Calculated properties

With r2SCAN+rVV10, we obtain for the tetragonal (P42/nmc) phase of HfO2 doped with Mg on 6.25% of cation sites, with 3.12% of the O sites vacant for charge compensation (film constrained in plane to the (001) net of the polar phase, biaxially strained by +2%, own lowest-energy orientation, alloy modeled by one Hf30Mg2O62 SQS) (remark: the tetragonal cell is distorted, and is tetragonal only on average) an ECN(Mg) of 4.8, an average bond length lav of Mg of 2.068 Å, an ECN(Hf) of 6.2, an average bond length lav of Hf of 2.130 Å, an ECN(O) of 3.2 and an average bond length lav of O of 2.128 Å.